## Pt3Zr2S2Se8 (space group P-3m1), Cl_S defect, 1 in 6
GFN1-xTB (tight binding) results
remark: doubtful: it relaxed to a cell whose proportions differ from the given one's by over 8%
electronic density of states near the Fermi level (within about 0.4 eV): 0.565 states/eV per atom